{"compound": "a free-standing (001) film of 6 cation layers cut from polar orthorhombic (Pca21) Hf0.5Zr0.5O2", "system": "polar axis c, Hf and Zr in alternate planes, with 1 × (Cl⁻ added on the positive face and H⁺ added on the negative face) per 26 Å² cell", "method": "HSE06 on r²SCAN+rVV10 geometries", "remark": "not checked against measurements; sensitive to the arrangement of H; the k-mesh can miss a band edge", "ionisation energy (polarization's positive face) [eV]": 7.55, "ionisation energy (polarization's negative face) [eV]": 7.09, "electron affinity (polarization's positive face) [eV]": 2.91, "electron affinity (polarization's negative face) [eV]": 2.45, "theoretical band gap (counting any surface states) [eV]": 4.65}
{"compound": "M-phase (P21/c) HfO2 (001) film with 7 layers of metal ions and vacuum on both sides", "system": "bare surfaces", "method": "one-shot HSE06 on r²SCAN+rVV10 orbitals and geometries", "remark": "not checked against measurements; the k-mesh can miss a band edge", "ionisation energy (mean of both faces) [eV]": 8.16, "electron affinity (mean of both faces) [eV]": 2.77, "theoretical band gap (counting any surface states) [eV]": 5.38}
{"compound": "free-standing (11-20) film of 8 cation layers cut from hexagonal (P-3m1) La2O3", "system": "indices in the a, b, c = 3.9, 3.9, 6.1 Å setting, adsorbate-free", "method": "r²SCAN+rVV10", "remark": "not checked against measurements; the k-mesh can miss a band edge", "ionisation energy (mean of both faces) [eV]": 4.08, "electron affinity (mean of both faces) [eV]": 0.92, "theoretical band gap (counting any surface states) [eV]": 3.17}
{"compound": "M-phase (P21/c) ZrO2 (011) film with 7 layers of metal ions and vacuum on both sides", "system": "bare surfaces", "method": "one-shot HSE06 on r²SCAN+rVV10 orbitals and geometries", "remark": "not checked against measurements; the k-mesh can miss a band edge", "ionisation energy (face with the higher vacuum level) [eV]": 7.17, "ionisation energy (face with the lower vacuum level) [eV]": 6.78, "electron affinity (face with the higher vacuum level) [eV]": 2.04, "electron affinity (face with the lower vacuum level) [eV]": 1.65, "theoretical band gap (counting any surface states) [eV]": 5.13}
{"compound": "free-standing rutile (P42/mnm) TiO2(001) slab with 10 cation layers", "system": "2×2 slab, coverage of 4 NH3 per 84 Å² on each face", "method": "r²SCAN+rVV10", "remark": "not checked against measurements; sensitive to the arrangement of H; the k-mesh can miss a band edge", "ionisation energy (mean of both faces) [eV]": 4.21, "electron affinity (mean of both faces) [eV]": 1.60, "theoretical band gap (counting any surface states) [eV]": 2.61}